{"formula": "Ag2S", "sg": "Cmcm", "case": "neutral S-on-Ag antisite (3-fold site), under -1% of biaxial strain in the (001) plane, 24-atom cell", "experiment": "undoped Ag2S (P21/c): band gap = 1.03 eV", "xc": "PBEsol", "calculated widest band gap in the vicinity of the Fermi level [eV]": 0.709, "calculated ε(lowest unoccupied) − ε(highest occupied) [eV]": 0.000}
{"formula": "2H-silicon carbide", "experiment": "band gap = 3.3 eV (2H)", "xc": "LDA", "calculated widest band gap in the vicinity of the Fermi level [eV]": 2.131, "calculated ε(lowest unoccupied) − ε(highest occupied) [eV]": 2.131}
{"formula": "ScGaAlInO6", "sg": "R3, No. 146", "xc": "LDA", "calculated widest band gap in the vicinity of the Fermi level [eV]": 3.355, "calculated ε(lowest unoccupied) − ε(highest occupied) [eV]": 3.355}
{"formula": "defect chalcopyrite CdGa2S4", "sg": "I-4", "experiment": "band gap = 3.44 eV (single crystal, photoelectric measurements)", "xc": "PBE", "calculated widest band gap in the vicinity of the Fermi level [eV]": 2.223, "calculated ε(lowest unoccupied) − ε(highest occupied) [eV]": 2.223}